crystal & space group & case & functional & remark & result \\
\hline
Ti$_2$HfSr$_3$O$_9$ & Cmmm & - & DFT (PBEsol) & - & computed VBM–CBM gap 2.16 eV \\
ordered Mg$_{0.5}$Cd$_{0.5}$S & P3m1 & under uniaxial strain of +4.5% in the [11$\bar{2}$0] direction & PET-OMat-S (machine-learned potential) & - & E(ε) − E(0) 7.520 meV per atom; applied uniaxial stress (σ > 0 for tension) 2.157 GPa \\
Pb$_3$Sn & P$\bar{4}$m2 & - & DFT (PBE) & without LO-TO splitting & maximum zone-center phonon frequency (no LO-TO splitting) 131 cm^-1 \\
CsBr2Cl & P4/mmm & - & PET-MAD-S 1.6 (machine-learned potential) & without LO-TO splitting & maximum zone-center phonon frequency (no LO-TO splitting) 262 cm^-1 \\
SbBP$_2$ & P3m1 & - & PET-OMat-S (machine-learned potential) & without LO-TO splitting & maximum zone-center phonon frequency (no LO-TO splitting) 635 cm^-1 \\
InZrBaSi$_2$ & Cmmm & - & PET-OMat-S (machine-learned potential) & - & mean atomic volume 24.8 Å^3/atom \\
FeMn$_2$CSn & P4/mmm & at p = 8 GPa & DFT (PBE) & - & net magnetic moment μ 0.50 μ_B/atom \\
Mo$_2$SSe$_2$Te & P3m1 & (0001) biaxial strain, ε = +0.8% & PBE+D3(BJ) & - & lowest zone-center optical phonon frequency (negative if imaginary) 31.52 cm^-1 \\
ZrScInC & P-6m2 & -2% biaxial strain in the (10-10) plane & PET-MAD-S 1.6 (machine-learned potential) & - & mean atomic volume 17.9 Å^3/atom \\
Cd$_3$Se$_2$Te & Cmc2$_1$ & (010) biaxial strain, ε = -1% & HSE06@PBE & - & computed direct band gap 1.009 eV \\
CoAg2Cu5 & P3m1 & -2.25% uniaxial strain along [1-100], other dimensions held & WC & - & computed VBM–CBM gap 0.00 eV \\
Si$_3$As$_4$ & P6$_3$/m & - & vdW-DF-cx & doubtful: it includes the strain energy of another functional's geometry & enthalpy of formation 0.25 eV atom⁻¹ \\
Zn$_5$Pt$_5$CdCa & P3m1 & - & WC & doubtful: it includes the strain energy of another functional's geometry & enthalpy of formation -0.38 eV atom⁻¹ \\
PbSnGe$_2$Si$_{16}$ & Pm & (001) biaxial strain, ε = +3% & PET-OMat-S (machine-learned potential) & - & E(ε) − E(0) 19.74 meV per atom; average in-plane stress (tensile positive) 4.436 GPa \\
ordered Mg$_{0.5}$Zn$_{0.5}$O & Pm & - & PET-OMat-S (machine-learned potential) & - & mean atomic volume 12.3 Å^3/atom \\
HfNi2 & Fd-3m & on the lattice of HfW2 & DFT (PBE) & - & net magnetic moment μ 0.00 μ_B/atom \\